amorphous In-Ga-Zn oxide (In:Ga:Zn = 4:1:1), O atom (bonded to 2 In and 1 Ga; 3.12 Å from the defect) at interstitial H (charge -1; as a hydroxyl; nearest metals Zn at 2.4 Å, In at 2.7 Å, In at 3.1 Å, Ga at 3.1 Å and Ga at 3.2 Å); r2SCAN meta-GGA (remark: such values missed their lab check; a learned potential made the glass; it may ionize in a larger cell; metals trap two of the electrons, and in HSE06 such forms are almost never as stable as charge +1; includes a lasting rearrangement of the glass); ¹⁷O quadrupole coupling C_Q (eQV_zz/h) 6.03 MHz; EFG asymmetry parameter η 0.29
outward P diffusion at the Si-terminated (112) surface of tetragonal MoSi2, P areal density 1.2 nm⁻², from the energetically preferred site 2.15–4.3 Å below the surface to that in the top 2.15 Å; rev-vdW-DF2 (remark: not checked against measurements; metastable, as a structure with a displaced host atom lies over 1 eV lower; the saddle leads to a state with a displaced host atom; not the effective barrier, as the route passes a lower minimum that would trap the atom); saddle-point energy relative to the initial site, ZPE not included 0.09 eV
gas-phase ligand exchange Ir(Me-amd)(CO)2 + Al(CH3)3 → Ir(CH3)(CO)2 + Al(Me-amd)(CH3)2, Me-amd: N,N'-dimethylacetamidinate; ωB97X-D3(BJ); Ir-C distance (new bond, first product) 2.06 angstrom; BO_Mayer(Ir–C) of the new bond in product 1 0.90; Hirshfeld charge of Ir in the first product 0.12 e; length of the new aluminum–nitrogen bond in the second reaction product 1.94 angstrom; Mayer bond order of the second product's new aluminum–nitrogen bond 1.28; Hirshfeld partial charge q(Al) in the second product 0.49 e
amorphous ternary oxide containing indium and zinc in a mole ratio of 1 to 3, Zn atom (neighbours O at 1.94, 1.97 and 2.20 Å; H at 1.61 Å; nearest metal Zn at 2.76 Å; 1.61 Å from the defect) at interstitial H (charge -1; as H on metal; nearest metals Zn at 1.6 Å, In at 1.9 Å, Zn at 2.7 Å, Zn at 3.0 Å and Zn at 3.1 Å); HSE06 on r2SCAN geometries (remark: such values missed their lab check; a learned potential made the glass; usually not the lowest form at this charge); ⁶⁷Zn NQCC (C_Q) 28.3 MHz; EFG asymmetry parameter η 0.32
monoclinic (P21/c) Hf0.25Zr0.75O2 with Mg on 6.25% of the cation sites and compensating vacancies on 3.12% of the O sites, stress-free, one quasi-random Zr23Hf7Mg2O62 cell; DFT-LDA (remark: not checked against measurements); pseudocubic lattice parameter, shortest axis 5.087 angstrom; intermediate pseudo-cubic cell parameter 5.133 angstrom; maximum pseudocubic lattice parameter 5.244 angstrom
unsupported 6-cation-layer (100) slab cleaved from ferroelectric o-HfO2 (Pca21), polar along c, each face carrying 1 HF per 25 Å² surface cell; r2SCAN on r2SCAN+rVV10 geometries (remark: not checked against measurements; the bare film is only metastable); reaction energy per HF taken up by the bare film (negative if exothermic) -2.488 eV
bare Si(001) slab with the (2×1) reconstruction, band of the Ge-H stretch of GeH2 bonded to C and Si (the higher in wavenumber of 2 such; one mode per cell) at the reacting site after the step GeH3CH3(g) → GeH2CH3* + H* (at the two atoms of one dimer (bare Si and bare Si)), 2.4 nm² supercell; r2SCAN+rVV10 (remark: the product may have lower forms); average length of the bonds undergoing the stretching vibration 1.531 angstrom; Cartesian harmonic force constant k coupling the two atoms along their bond 15.5 eV/Å²
clean amorphous Al2O3 surface, surface Al atom (bonded to 5 O; 3.0 Å below the adsorbate-free surface's top heavy atom) beside reacted ZnEt2 (split into C2H5Zn (on O) and C2H5 (on Al)), surface coverage 0.90 nm⁻²; HSE06 ΔSCF on r2SCAN+rVV10 geometries (remark: its lab check passed, but had no case like this; one small patch, and a learned potential made the glass; other products may be lower); ΔE_B(Al 2p3/2) relative to the substrate line 0.03 eV